{"formula": "monoclinic C8H28F10N4O2Ti2", "sg": "P21/c", "xc": "PBEsol", "remark": "not the ground state", "magnetic moment [μB per atom]": 0.0}
{"formula": "monoclinic Y4SnTe4", "sg": "C2/m", "case": "-0.75% equibiaxial strain in (100)", "xc": "MACE-MPA-0 (machine-learned potential)", "mean atomic volume [Å3/atom]": 33}